First-principles data

We ran r²SCAN+rVV10 on Si(110) with one H on every top Si atom after H→F exchange of 4.8 per nm² (1.25 nm² cell) (remark: from a provisional projection) and found that its back-bond strength as mean ICOHP before modification, Si–Si bonds that stay intact at surface Si bonding to 1 added F is -5.56 eV and its avg. ICOHP (Si–Si back bonds, intact), after modification, surface Si bound to 1 added F is -5.70 eV.